Calculated properties

With OFR2, we obtain for ZrVS4 (space group Pc, No. 7) a mean density of states in a window of roughly ±0.4 eV centred on EF of 0.258 states/eV per atom, a degree of spin polarisation around EF of 80.04 % and a maximum site-projected spin moment of 1.244 μB.
With DFT (r2SCAN), we obtain for NiBiTe (space group Pmn21, No. 31) a heat of formation of -0.16 eV per atom.
Calculations on the neutral selenium vacancy in Pb5SSe2Te2 (space group Immm, No. 71) (30-atom simulation cell, with respect to the elemental phases) with DFT (PBEsol) (remark: doubtful: a reported test of magnetic order or of stability may not show what is said of it) yield a formation enthalpy of 2.19 eV.
Calculations on Ca2Rh3AlSi4 (space group P-4m2) with vdW-DF3-opt1 yield a mean density of states in a window of roughly ±0.4 eV centred on EF of 0.507 states/eV per atom.
Calculations on neutral indium on the copper site (site 1 of 2) in ordered Cu3In0.5Ga0.5 (space group P-6m2, No. 187) (cell size N_atoms = 24) with DFT (r2SCAN) yield a mean density of states in a window of roughly ±0.4 eV centred on EF of 0.285 states/eV per atom.
With DFT (r2SCAN), we obtain for a (110)-oriented slab of IrPtGe4 (thickness ≈ 8 Å, Ru substituted for the outermost Ir) a mean density of states in a window of roughly ±0.2 eV centred on EF of 0.494 states/eV per atom.
With hybrid DFT (HSE06), we obtain for a neutral Zn-on-Cd antisite in MgCdZnSe3 (space group P63mc) (36-atom cell, from the pure elements) (remark: doubtful: it includes the strain energy of another functional's geometry) a formation enthalpy of -0.32 eV.
With DFT (r2SCAN), we obtain for ordered Si0.5Ge8.5C (space group Cm, No. 8) (middle impurity pair) a mean density of states in a window of roughly ±0.4 eV centred on EF of 0.096 states/eV per atom and an E_int of the pair (< 0 for attraction) of 0.265 eV.